Computed values

- WS2O (P6/mmm): DFT (r2SCAN) (remark: doubtful: the cell and its end members may not have kept one structure) excess enthalpy over a mechanical mixture of P6/mmm WO$_{3}$ and P6/mmm WS$_{3}$ -9.336 meV/atom
- WCu2Ni (Pmmm): DFT-LDA D(E) averaged from about 0.2 eV below to about 0.2 eV above E$_{F}$ 0.661 states/eV per atom
- W2ZnS4 (Fd-3m): hybrid DFT (HSE06) (remark: without LO-TO splitting) highest phonon wavenumber at q = 0 (without LO–TO splitting) 447 cm-1
- SrPt$_{3}$In$_{2}$ (P6/mmm, hexagonal), lattice parameters set to SrPt$_{3}$Al$_{2}$ values: DFT (r2SCAN) lowest Γ-point phonon frequency excluding acoustic modes (imaginary reported as negative) 25.91 cm-1
- PbCdS$_{2}$ (P3m1, trigonal): HISS calculated minimum direct band gap 2.515 eV
- ordered Sn$_{0.5}$Ge$_{0.5}$Te$_{2}$ (P$\bar{4}$2c, tetragonal): DFT (PBEsol) frequency of the highest optical mode at Γ in the computed cell 239.8 cm-1
- MgBiAsO$_{4}$ (Cm, monoclinic): DFT (r2SCAN) V/N 14.4 Å³/atom
- CsLiPdF6 (P312): r2SCAN+D3(BJ)-ATM low-frequency dielectric constant 5.2